crystal & symmetry & method & remark & result \\
\hline
Cs₂MgClI₃ & Immm, #71 & DFT-PBEsol & - & ΔEf -1.6 eV atom⁻¹ \\
BaAg₂SiS₃Se & Cmm2, #35 & DFT-PBEsol & doubtful & relative permittivity εr (electronic contribution, averaged over directions) 7.054; orientationally averaged refractive index in the long-wavelength limit 2.656 \\